Calculated properties

Q: What does r2SCAN+D3(BJ) give for monoclinic Cu2 Mg1 S2 Se2 Sn1 in C2, monoclinic?
A: The calculated band gap is 0.43 eV.

Task: estimate the DFT (LDA) result for Mg3BN3 in P4/mmm (+2.4% uniaxial strain along [110]).
Answer: calculated band gap 0.24 eV

Task: estimate the AM05 result for monoclinic Ag1 Al1 O8 Se2 in C2/m, monoclinic.
Answer: orientationally averaged electronic relative permittivity εr,∞ 3.298 and mean long-wavelength refractive index 1.816

Q: What does HISS give for hexagonal Au1 C2 Ga1 Ti4 in P6̄m2, hexagonal?
A: The volume per atom is 13.4 Å³ per atom.

Task: estimate the DFT-r2SCAN result for Sr2Sc2Si2O in I4/mmm.
Answer: ΔHf -1.48 eV atom⁻¹

Q: What does DFT-PBEsol give for orthorhombic Cu2 V1 in Cmcm, orthorhombic (using the VAu₂ cell parameters)?
A: The mean nearest-neighbour distance is 2.768 angstrom and the avg. NN distance at the Cu site (10 neighbors) is 2.806 angstrom.

Q: What does DFT-r2SCAN give for orthorhombic Mo1 Nb6 W5 in Imm2, orthorhombic?
A: The average bond length from Mo to its 8 closest atoms is 2.788 angstrom.

Task: estimate the r2SCAN+rVV10 result for Zn6S2Se3Te in P3m1.
Answer: calculated band gap 0.83 eV

Task: estimate the DFT-r2SCAN result for MgHg7SSe7 in P3m1.
Answer: volume per atom 28.7 Å³ per atom

Task: estimate the PET-OMAD-S+D3(BJ) (machine-learned potential) result for monoclinic Cd1 Mg2 Se4 Zn1 in Cm, monoclinic.
Answer: volume per atom 24.8 Å³ per atom

Task: estimate the GFN1-xTB (tight binding) result for tetragonal C1 Ge2 Si1 in P4̄m2, tetragonal (+2.25% strain along [110], no Poisson relaxation).
Answer: DOS within ~0.2 eV of EF 0.090 states/eV per atom, energy difference ΔE with respect to the unstrained lattice 3.950 meV atom⁻¹ and longitudinal stress in uniaxial tension (+) or compression (−) 3.145 GPa

Task: estimate the HSE12+SOC result for η-AuSn4 in Ccce (+1.6% uniaxial strain along [001]).
Answer: calculated band gap 0.00 eV